{"formula": "aqueous cleavage of the B-N bond of B(OH)2-NHBH2 (a cluster model of boron nitride) by H3PO4", "case": "3 additional explicit H₂O, etchant at 1 mol L⁻¹, associative reaction path", "xc": "B3LYP-D4/C-PCM", "remark": "this method missed its lab check", "free energy rise between the two structures that determine the ωB97M-V barrier (25 °C) [kJ/mol]": 82.1}
{"formula": "Si–O bond cleavage in Si(OH)3-OSi(OH)3 (a cluster model of SiO2) by H3PO4 in aqueous solution", "case": "3 additional explicit H₂O, etchant at 1 mol L⁻¹, associative reaction path", "xc": "B3LYP-D4/C-PCM", "remark": "this method missed its lab check", "free energy rise between the two structures that determine the ωB97M-V barrier (25 °C) [kJ/mol]": 66.7}
{"formula": "water-induced Zr–N bond breaking at an oxidized zirconium nitride surface under aqueous conditions (cluster model: Zr(OH)3-NH2)", "case": "hydrolysis in pure H₂O, 3 explicit waters in addition to the reactants", "xc": "B3LYP-D4/C-PCM", "remark": "this method missed its lab check; the metal has fewer neighbors than in many solids, so may react far more easily than its film; the metal may hold too few waters; ωB97M-V's barriers on metals are below measured ones", "free energy rise between the two structures that determine the ωB97M-V barrier (25 °C) [kJ/mol]": 47.5}
{"formula": "aqueous cleavage of the Si-O bond of C6H18O3Si3 (SMILES C[Si]1(C)O[Si](C)(C)[O:2][Si:1](C)(C)O1, between its mapped atoms) by water", "case": "extra explicit H2O: 3, medium: pure water, mechanism: direct with no adduct", "xc": "B3LYP-D4/C-PCM", "remark": "this method missed its lab check", "free energy rise between the two structures that determine the ωB97M-V barrier (25 °C) [kJ/mol]": 150.4}
{"formula": "aqueous cleavage of the Si-N bond of SiF3-NHSiH3 (a cluster model of silicon nitride) by water (helped by acetic acid)", "case": "3 additional explicit H₂O, etchant at 1 mol L⁻¹, associative reaction path", "xc": "B3LYP-D4/C-PCM", "remark": "this method missed its lab check; ωB97M-V's Si-N barriers are far below those from measured etch rates", "free energy rise between the two structures that determine the ωB97M-V barrier (25 °C) [kJ/mol]": 17.2}
{"formula": "the aqueous cleavage of the Si-O bond of SiH2(SiH3)-OH (a cluster model of silicon) by HF with H3O⁺", "case": "3 further explicit waters, etchant at 1 mol/L, its parts already together, associative path", "xc": "B3LYP-D4/C-PCM", "remark": "this method missed its lab check", "free energy rise between the two structures that determine the ωB97M-V barrier (25 °C) [kJ/mol]": 50.5}
{"formula": "Si-O scission by HF(aq) in Si(OH)3-OHf(OH)3 (Hf silicate cluster)", "case": "3 additional explicit H₂O, etchant at 1 mol L⁻¹, associative reaction path", "xc": "B3LYP-D4/C-PCM", "remark": "this method missed its lab check; the metal has fewer neighbors than in many solids, so may react far more easily than its film; the metal may hold too few waters; forms with a further bridge, which can be much lower, were left out", "free energy rise between the two structures that determine the ωB97M-V barrier (25 °C) [kJ/mol]": 78.2}
{"formula": "cleavage of the Si–C bond in Si(OH)F2-CH3, a molecular model of low-k organosilicate glass, by the F⁻ ion in water", "case": "3 additional explicit H₂O, etchant at 1 mol L⁻¹, associative reaction path", "xc": "B3LYP-D4/C-PCM", "remark": "this method missed its lab check", "free energy rise between the two structures that determine the ωB97M-V barrier (25 °C) [kJ/mol]": 179.3}
{"formula": "the aqueous cleavage of the Si-N bond of Si(NH2)2(OH)-NHSiH3 (a cluster model of silicon nitride) by HF2⁻", "case": "3 further explicit waters, etchant at 1 mol/L, associative path", "xc": "B3LYP-D4/C-PCM", "remark": "this method missed its lab check; probably overstates the barrier, as another protonated group would leave first; ωB97M-V's Si-N barriers are far below those from measured etch rates", "free energy rise between the two structures that determine the ωB97M-V barrier (25 °C) [kJ/mol]": 73.4}
{"formula": "the aqueous cleavage of the Si-N bond of SiF3-N(SiH3)2 (a cluster model of silicon nitride) by HF2⁻ with NH4⁺", "case": "3 further explicit waters, etchant at 1 mol/L, its parts already together, associative path", "xc": "B3LYP-D4/C-PCM", "remark": "this method missed its lab check; rough, as its top isn't a saddle; ωB97M-V's Si-N barriers are far below those from measured etch rates", "free energy rise between the two structures that determine the ωB97M-V barrier (25 °C) [kJ/mol]": 30.3}
{"formula": "aqueous oxidation of the Ge-H bond of GeH(GeH3)2-H (a cluster model of germanium) by H2O2 with HF", "case": "3 more explicit waters, c(etchant) = 1 mol/L, etchant preassembled, oxidation in one step", "xc": "B3LYP-D4/C-PCM", "remark": "this method missed its lab check; B3LYP-D4 and ωB97M-V disagree, so the saddle may be misplaced; ωB97M-V's barriers for Ge and SiGe are far above those from measured etch rates", "free energy rise between the two structures that determine the ωB97M-V barrier (25 °C) [kJ/mol]": 106.7}
{"formula": "aqueous cleavage of the Si-Ge bond of Si(OSiH3)(GeH3)2-GeH3 (a cluster model of SiGe under its native oxide) by HF", "case": "3 additional explicit H₂O, etchant at 1 mol L⁻¹, associative reaction path", "xc": "B3LYP-D4/C-PCM", "remark": "this method missed its lab check; ωB97M-V's barriers for Ge and SiGe are far above those from measured etch rates", "free energy rise between the two structures that determine the ωB97M-V barrier (25 °C) [kJ/mol]": 100.8}
{"formula": "aqueous reaction SiF3-N(SiH3)2 + H2PO4⁻ (Si–N scission, SiN_x cluster model)", "case": "3 additional explicit H₂O, etchant at 1 mol L⁻¹, associative reaction path", "xc": "B3LYP-D4/C-PCM", "remark": "this method missed its lab check; another path, with a much lower barrier, may be taken instead; ωB97M-V's Si-N barriers are far below those from measured etch rates", "free energy rise between the two structures that determine the ωB97M-V barrier (25 °C) [kJ/mol]": 34.6}
{"formula": "the aqueous cleavage of the Zr-O bond of Zr(OH)3-OZr(OH)3 (a cluster model of ZrO2) by F⁻", "case": "3 further explicit waters, etchant at 1 mol/L, a path on which the metal first binds the new group", "xc": "B3LYP-D4/C-PCM", "remark": "this method missed its lab check; the metal has fewer neighbors than in many solids, so may react far more easily than its film; the metal may hold too few waters; ωB97M-V's barriers on metals are below measured ones; forms with a further bridge, which can be much lower, were left out", "free energy rise between the two structures that determine the ωB97M-V barrier (25 °C) [kJ/mol]": 50.6}
{"formula": "Si–Ge bond oxidation in Si(GeH3)3-GeH3 (SiGe cluster model) by aqueous H2O2", "case": "microsolvated by 3 additional H2O, c(etchant) = 1 mol/L, oxidation in multiple steps", "xc": "B3LYP-D4/C-PCM", "remark": "this method missed its lab check; ωB97M-V's barriers for Ge and SiGe are far above those from measured etch rates", "free energy rise between the two structures that determine the ωB97M-V barrier (25 °C) [kJ/mol]": 136.9}
{"formula": "aqueous reaction Si(NH2)3-NH2 + H2F3⁻ (Si–N scission, SiN_x cluster model)", "case": "3 additional explicit H₂O, etchant at 1 mol L⁻¹, associative reaction path", "xc": "B3LYP-D4/C-PCM", "remark": "this method missed its lab check; ωB97M-V's Si-N barriers are far below those from measured etch rates", "free energy rise between the two structures that determine the ωB97M-V barrier (25 °C) [kJ/mol]": 16.2}